Compound	Space group	Case	expt.	Functional	Remark	Electron affinity [eV]
monoclinic ordered YSc0.5Ga0.5N2	C2/m, monoclinic	(010) face, 8.1 Å film	-	HISS+SOC	-	1.87
tetragonal CsClF	I4/mmm, tetragonal	(110) face, 6.0 Å film	-	vdW-DF2	-	2.66
ordered In0.875Ga0.125Se	-	sheet	-	r²SCAN	doubtful	4.29
Pb2CdSe3	P-3m1	(10-10) surface, 3.6 Å film	-	mBEEF	-	3.93
rhombohedral Li2HCl	R-3m, rhombohedral	(11-20) face, 8.3 Å film	-	DFT-LDA	-	2.08
tetragonal ordered Ba0.5Sr0.5Te	P4/mmm, tetragonal	(110) face, 6.8 Å film	-	r²SCAN	-	2.28
monoclinic Sc5SbSe5	C2/m, monoclinic	(100) face, 5.8 Å film	-	HSE	-	3.37
monoclinic Rb2CaBr4	C2/m, monoclinic	(010) face, 10.8 Å film	-	HISS	-	1.91
ZnSe	Pmmn	(100) surface, 8.0 Å film	ZnSe (cubic, F-43m): electron affinity 4.09 eV	r²SCAN	-	3.74
tetragonal Fr2MoOCl5	I4mm, tetragonal	(100) face, 14.5 Å film	-	r²SCAN	-	4.48
orthorhombic ordered Sn0.25Ge0.75	Cmcm, orthorhombic	(001) face, 6.3 Å film, hydrogen-capped	-	GGA-PBEsol	-	3.56
monoclinic ordered SnS0.2Se0.8	C2/m, monoclinic	(100) face, 12.1 Å film	-	MS-PBEl	doubtful: the cells may differ in a second way, such as a distortion that only some of them made, so their differences needn't come from the stated change	3.91
orthorhombic Mg3S2Se	Immm, orthorhombic	(100) face, 9.3 Å film	-	GGA-PBEsol	-	3.72
Ba3WO6	C2/m	(010) surface, 6.1 Å film	-	r²SCAN	-	1.42
orthorhombic Mg2ZnS2Se	Cmc21, orthorhombic	(110) face, 18.0 Å film	-	GGA-PBEsol	-	3.59
orthorhombic Cd2OSe	Cmc21, orthorhombic	(110) face, 3.6 Å film	-	r²SCAN	-	3.80